Calculated properties

Crystal	Space group	Theory	Density [g/cm³]	Energy above competing phases [meV/atom]	States at Fermi level [per eV per atom]
Cs3NiO2(O2)	P21/m, monoclinic	r2SCAN+U	4.46	68	0.57